Computed values

crystal & space group & case & functional & remark & result & expt. \\
\hline
ordered VS$_{1.5}$Se$_{0.5}$ & - & nanosheet & DFT (PBE) & - & magnetic moment 0.08 μB per atom & - \\
BaSb2 & Pa-3 & - & DFT (PBEsol) & - & N(E) within ~0.4 eV of E$_{F}$ 1.229 states/eV per atom; energy relative to the P21/m phase 557.7 meV/atom & - \\
Ge1 O8 Si2 Sn1 & Pmmm & +1.5% uniaxial strain along [010] & revPBE+D3(BJ) & - & effective mass of electrons 0.28 m_e & - \\
Hf1 Mg7 & Fm-3m & - & MACE-MPA-0 (machine-learned potential) & without LO-TO splitting & highest Γ-point phonon frequency 236 1/cm & - \\
Cl6 Cs2 Li1 Lu1 & R-3m & +1.2% uniaxial strain along [11-20] & DFT-LDA & - & average volume per atom 26.1 Å^3/atom & - \\
RbNiSO4 & P21 & - & PBE+U & - & magnetic moment 0.14 μB per atom & - \\
ZnO & P42/mnm & - & DFT (PBEsol) & - & calculated band gap E$_{g}$ 0.69 eV & ZnO (P63mc): band gap = 3.37 eV (300 K) \\
HfTi3O8 & P2 & +2.25% biaxial strain in the (001) plane & r2SCAN0 & - & calculated E$_{g}$^dir 5.261 eV & - \\
Ta5TiC6 & Cmmm & -0.75% uniaxial strain along [100] & DFT (PBEsol) & doubtful: the k-mesh, or the interpolation on it, may be too coarse & b lattice parameter 13.25 angstrom; shortest center-to-vertex distance in the Ta coordination polyhedron 2.184 angstrom; first-shell Ta bond distance (max.) 2.251 angstrom & - \\
Al3 B3 Gd1 & P6$_{3}$/mmc & - & PBE+U & - & a 3.721 angstrom; c 17.50 angstrom & - \\
Cu1 Mn1 O2 & P-1 & at 4.5 GPa & r2SCAN meta-GGA & - & effective mass of electrons 0.97 m_e & - \\
ZrHf4N5 & I4/mmm & - & PET-OMat-S (machine-learned potential) & - & minimum optical phonon frequency ω$_{min}$ at the Γ point (imaginary modes negative) 82.18 1/cm & - \\
Ba1 Hf1 O6 Sr1 Ti1 & Pmm2 & -4.5% biaxial strain in the (001) plane & DFT-LDA & - & calculated band gap E$_{g}$ 2.75 eV & - \\
Ru4GeV & P-6 & - & PET-OMat-S (machine-learned potential) & - & enthalpy of formation 0.05 eV atom⁻¹ & - \\
Lu1 O7 Si2 Y1 & C2/m & -0.5% biaxial strain in the (100) plane & PET-OMat-S (machine-learned potential) & - & energy difference ΔE with respect to the unstrained lattice 0.431 meV/atom; mean in-plane stress σ$_{∥}$ (positive = tensile) -1.057 GPa & - \\
TiSiC2 & P3m1 & on the lattice of ZrSiC2 & DFT (PBEsol) & - & mean nearest-neighbour (NN) spacing 2.013 angstrom; average Ti-site bond length (4 nearest neighbors) 2.086 angstrom & - \\
Ta5NbN6 & Cm & +2% uniaxial strain along [100] & DFT (PBEsol) & - & a 10.36 angstrom; b lattice parameter 5.774 angstrom; c 5.183 angstrom; ρ$_{calc}$ 13.21 g/cm^3; mean nearest-neighbour (NN) spacing 2.079 angstrom; shortest center-to-vertex distance in the Nb coordination polyhedron 2.164 angstrom & - \\
ordered Sn$_{0.75}$Ge$_{0.25}$O$_{2}$ & C2/m & +3% biaxial strain in the (001) plane, other dimensions held & HSE06@PBE & - & calculated E$_{g}$^dir 1.901 eV & - \\
Au9 Hg1 Sn2 & C2 & +1% biaxial strain in the (001) plane & r2SCAN meta-GGA & - & calculated band gap E$_{g}$ 0.00 eV & - \\
SnHfO3 & R-3 & +3% biaxial strain in the (0001) plane, other dimensions held & HSE06 hybrid DFT & - & calculated band gap E$_{g}$ 3.36 eV & - \\
Ga2 In3 P6 Sc1 & Cm & - & DFT (PBEsol) & - & ρ$_{calc}$ 4.195 g/cm^3; mean nearest-neighbour (NN) spacing 2.433 angstrom; a 14.98 angstrom; b lattice parameter 4.034 angstrom; c 9.775 angstrom; conventional unit cell angle β 106.8 deg & - \\
Cu3Au-type PtNi$_{3}$ & - & - & DFT (PBEsol) & - & ρ$_{calc}$ 13.21 g/cm^3; mean nearest-neighbour (NN) spacing 2.545 angstrom; a 3.600 angstrom; average Pt-site bond length (12 nearest neighbors) 2.545 angstrom & a = 3.65 Å (L1_2) \\
titanium diselenide & - & nanosheet & DFT (PBEsol) & - & N(E) within ~0.2 eV of E$_{F}$ 0.308 states/eV per atom & - \\
ordered AlP$_{0.5}$Sb$_{0.5}$ & R3m & at 2 GPa & DFT (PBE) & - & calculated band gap E$_{g}$ 0.40 eV & - \\